## 4H-SiC (space group P63mc), O on C's site next to a vacancy of C, 4H polytype, charge -1, spin 1/2, on the hexagonal site of C and the quasi-cubic site of C, about Cs symmetry, nucleus: Si with 3 C at 1.89 to 1.94 Å and 1 Si at 2.30 Å, 2.3 Å from the atom with the most spin
r²SCAN on HSE06 geometries results
remark: the isotropic part lacks core polarization
²⁹Si isotropic hf coupling (A_xx + A_yy + A_zz)/3: 28.0 MHz
²⁹Si anisotropic HFCC A_aniso (A∥ = A_iso + 2A_aniso): 1.99 MHz

## β-silicon nitride, vacancy–carbon defect pair (VN–CSi), charge 0, spin 1/2, on the N site with 3 Si at a mean 1.73 Å, about Cs symmetry, nucleus: Si with 4 N at 1.72 to 1.76 Å, 2.83 Å from the atom with the most spin, mean of 2 alike
r²SCAN on HSE06 geometries results
remark: the isotropic part lacks core polarization
²⁹Si isotropic hf coupling (A_xx + A_yy + A_zz)/3: -44.5 MHz
²⁹Si anisotropic HFCC A_aniso (A∥ = A_iso + 2A_aniso): -2.52 MHz

## α-quartz silica, carbon replacing silicon (CSi), charge -1, spin 1/2, about C1 symmetry, nucleus: Si with 4 O at 1.61 to 1.63 Å, 2.65 Å from the atom with the most spin
DD-PBE0 on HSE06 geometries results
remark: this charge is never the stable one; the isotropic part lacks core polarization
²⁹Si isotropic hf coupling (A_xx + A_yy + A_zz)/3: -18.2 MHz
²⁹Si anisotropic HFCC A_aniso (A∥ = A_iso + 2A_aniso): -2.05 MHz

## diamond cubic silicon (space group Fd-3m), sulfur–vacancy pair (VSi–SSi), charge -1, spin 1/2, about Cs symmetry, nucleus: Si with 4 Si at 2.37 to 2.43 Å, 2.43 Å from the atom with the most spin, mean of 2 alike
HSE results
remark: sensitive to the k-mesh; rough, as it's sensitive to the k-mesh; the isotropic part lacks core polarization
²⁹Si isotropic hf coupling (A_xx + A_yy + A_zz)/3: -61.5 MHz
²⁹Si anisotropic HFCC A_aniso (A∥ = A_iso + 2A_aniso): -6.04 MHz

## zinc-blende SiGe, germanium vacancy (VGe), an ordered alloy, charge -3, spin 1/2, about C2v symmetry, nucleus: Si with 4 Ge at 2.41 to 2.46 Å, 4.39 Å from the atom with the most spin, mean of 2 alike
PBEsol on HSE06 geometries results
remark: a lower, rearranged state exists; the state is in doubt; the isotropic part lacks core polarization
²⁹Si isotropic hf coupling (A_xx + A_yy + A_zz)/3: -31.0 MHz
²⁹Si anisotropic HFCC A_aniso (A∥ = A_iso + 2A_aniso): -4.39 MHz